a cation-ordered orthorhombic N2TiZn(010) slab (9.7 Å thick) was studied in HSE06, where its ionization potential equals 5.1 eV.

a rhombohedral manganese hafnium fluoride MnHfF6(10-10) slab (R-3) (8.3 Å thick) was studied in r2SCAN, where its ionization potential equals 6.5 eV.

a monoclinic S5SeZn6(100) slab (C2) (11.5 Å thick) was studied in PBEsol, where its ionization potential equals 5.9 eV.

Within PBEsol, a (100)-cut slab of CdCl2F2Rb2 (thickness t ≈ 9 Å (ordered-cell indices)) is found to have an ionization potential of 6.1 eV.

S substituting for O (site 2 of 2) in a sheet of CoSb2O3Br2 (1 in 12) was studied in PBEsol (remark: not the ground state; doubtful), where its ionization potential equals 5.1 eV.

Within TASK, a sulfur atom occupying a tellurium lattice site in a sheet of Se4Te2Zr3 (25% S-doped) is found to have an ionization potential of 5.5 eV.

Within r2SCAN, a monoclinic sodium lithium zinc selenide NaLiZnSe2(010) slab (C2/m) (4.0 Å thick) is found to have an ionization potential of 5.4 eV.

Within HISS+SOC, a freestanding sheet of hexagonal I7Ta3Te (P63mc) (1 monolayer) (remark: doubtful) is found to have an ionization potential of 5.8 eV.

Within HSE06, a rhombohedral GaHgSbTe(11-20) slab (R3m) (4.4 Å thick) is found to have an ionization potential of 5.5 eV.

Within HSEsol, the (100) surface of Sr2In2O5 (C2/m) (14.4 Å film) is found to have an ionization potential of 4.7 eV.

an orthorhombic GeMg2O4(010) slab (Pbam) (9.0 Å thick) was studied in HSE06, where its ionization potential equals 7.6 eV.

The (010) surface of InGaAl2P2Sb2 (Cm) (6.2 Å film) was studied in HSE06@PBE, where its ionization potential equals 5.3 eV.